Q: What does r²SCAN+rVV10 give for NEt3 adsorbed on α-cristobalite SiO2(101) with 4.9 single silanols per nm² (coverage 0.61 per nm², intact)?
A: The shortest O-H···N hydrogen bond length, from surface H to acceptor N is 1.51 Å and the largest change in C–N bond distance upon adsorption is 0.021 Å.